Calculations on Co substituting for Al in TiCu2Al (Fm-3m) (1 in 8) with r2SCAN yield a DOS within ~0.4 eV of EF of 0.406 states/eV per atom, an electron spin polarization in an energy window around EF of -5.52 % and a max. atomic spin moment ms of 1.990 Bohr magnetons.

With PBEsol, we obtain for a neutral Cd vacancy (V_Cd) (site 1 of 4) in trigonal Cd2S2TeZn (P3m1) (36-atom simulation cell, with respect to the elemental phases) an energy of formation of 3.33 eV.

Calculations on orthorhombic Fe-Ni-Pd compound Fe3Ni4Pd (Cmmm) with PBEsol yield an energy of mixing ΔE_mix (reference states: Fe3Pd5 and Fe3Ni5, both in space group Cmmm) of 17.88 meV/atom.

Calculations on triclinic ordered Mg0.25Zn0.75Ge0.5Si0.5O3 (P1) with PBEsol yield an electron band mass of 0.36 m₀.

With GW (G0W0 from r²SCAN), we obtain for monoclinic ordered In0.375Ga0.125Al0.5Sb0.125As0.875 (Pm) a calculated VBM–CBM gap of 0.91 eV.

Calculations on a neutral Te interstitial in Ga8Te3SeS4 (P1) (32-atom cell, from the pure elements) with GAM (remark: doubtful: it includes the strain energy of another functional's geometry) yield an energy of formation of 2.89 eV.

Calculations on Ni incorporated on the Fe sublattice (Ni_Fe) in monoclinic LiFeW2O8 (lithium iron tungsten oxide) (C2/c) (site fraction 1/4) with DD-PBE0 (remark: not the ground state; doubtful) yield a calculated maximum gap around the Fermi energy of 1.787 eV.

With WC, we obtain for the neutral H interstitial (H_i) in monoclinic ordered In0.125Al0.875P0.125As0.875 (Cm) (32-atom simulation cell, with respect to the elemental phases) (remark: doubtful: it includes the strain energy of another functional's geometry) an energy of formation of 1.68 eV.

Calculations on the (010) facet of orthorhombic BaZn2Sb2 (barium zinc antimonide) (Pnma) (4.5 Å slab) with LDA (remark: doubtful: it includes the strain energy of another functional's geometry) yield a surface energy γ of 0.69 J/m².

Calculations on rhombohedral cesium hexafluoroosmate(V) (R-3m) with PBEsol (remark: doubtful: two programs disagree under PBEsol) yield a real refractive index (193 nm) of 1.519.

With r²SCAN+SOC, we obtain for Ge incorporated on the Pt sublattice (Ge_Pt) (next to 3 Pt and 3 Te) in monoclinic Pt2Te3 (platinum telluride) (C2/m) (site fraction 1/12) a DOS within ~0.4 eV of EF of 0.358 states/eV per atom.

With PBEsol, we obtain for Pt3RhAl4 (Im-3m) a DOS within ~0.4 eV of EF of 0.452 states/eV per atom and a highest zone-center phonon frequency of the computed cell of 299.7 cm-1.

Calculations on Li incorporated on the Ge sublattice (Li_Ge) (site 3 of 5) in triclinic Ge5S3SnTe3 (P1) (site fraction 1/10) with HSE06 (remark: doubtful: it includes the strain energy of another functional's geometry) yield a substitution energy of -1.74 eV.

Calculations on Au incorporated on the Cu sublattice (Au_Cu) (site 2 of 2) in kesterite CZTS (site fraction 1/8) with r2SCAN yield an a-axis lattice constant of 5.448 Å, a lattice constant c of 10.87 Å, a doped-site bond distance d_avg, averaged over the 4 nearest neighbours of 2.481 Å and a relative change in volume per atom of 1.677 %.

With r2SCAN, we obtain for the (001) facet of monoclinic HfVO4 (hafnium vanadium oxide) (P21/c) (14.6 Å slab) an IP of 4.85 eV.

With MACE-MPA-0 (machine-learned potential), we obtain for a monoclinic Fe-Zn-Ga compound Fe4ZnGa(100) slab (C2/m) (7.0 Å slab) (remark: doubtful: the cells may differ in a second way, such as a distortion that only some of them made, so their differences needn't come from the stated change) a surface energy γ of 1.22 J/m².